Calculated properties

compound & space group & system & functional & result \\
\hline
double perovskite WMgSr$_2$O$_6$ & I4/m, no. 87 & gap: HSE06, wavelength: 532, thickness: 500 & r²SCAN with independent particles and HSE06's gap, at 532 nm & refractive index at 532 nm, if that lies below the direct gap 2.10; birefringence at 532 nm, if that lies below the direct gap 0.008 \\
Hf$_5$Ga$_2$N$_3$ & R-3m, no. 166 & gap: HSE06 & r²SCAN, with independent particles & thickness for an optical density of 3 at 193 nm 63 nm; film's refractive index n at 193 nm 2.10; film's extinction coefficient k at 193 nm 1.68 \\